Within DFT (LDA), Mg2CdZnSe4 (Cm) ((001) biaxial strain, ε = +0.8%) is found to have a computed VBM–CBM gap of 1.35 eV.
Within OFR2, HfBi2 (P4/nmm) is found to have an average DOS within approximately ±0.2 eV of the Fermi level of 0.390 states/eV per atom.
Within PET-OMat-S (machine-learned potential), Ti2IrSi5 (C222) is found to have a bulk modulus B0 of 144 GPa.
Within DFT-PBEsol, Mg2CdO3 (P4/nmm) (remark: without LO-TO splitting) is found to have a highest-frequency Γ mode without LO–TO splitting of 641 cm^-1.